Computed values

Within PBEsol on r2SCAN geometries, Mo on Nb's site in amorphous Ni60Nb40 (mean over sites) (remark: the same calculation in r2SCAN missed its lab check; a learned potential made the glass; some hops differ from the host atom's; only 2 sites gave a value; sites were chosen for an easy hop of the host's atom) is found to have an activation energy of the vacancy hop relative to Nb's own (barrier difference less binding) of 0.52 eV.